rhombohedral GaTiO3 (R3c) / MACE-MPA-0 (machine-learned potential) / average volume per atom: 10.6 Å^3/atom
trigonal In2Ga (P-3m1) / MACE-MPA-0 (machine-learned potential) / average volume per atom: 24.6 Å^3/atom
rhombohedral Mn4WVZr2 (R-3m) / DFT-PBEsol / average volume per atom: 13.7 Å^3/atom
monoclinic Mo2W2S7Se (Cm), (100) in-plane biaxial strain of -2.4% / PBE+D3(BJ) / average volume per atom: 17.0 Å^3/atom
orthorhombic VTaTi2Si4 (Pmmm) / DFT-PBEsol / average volume per atom: 14.1 Å^3/atom
tetragonal Os2LuSi2 (I4/mmm), (100) in-plane biaxial strain of -3% / PET-OMat-S (machine-learned potential) / average volume per atom: 15.9 Å^3/atom
trigonal HgCdSeTe (P3m1) / Stillinger-Weber (force field) / average volume per atom: 30.9 Å^3/atom
PdCuCo4 (P4/mmm) / DFT-PBE / average volume per atom: 15.0 Å^3/atom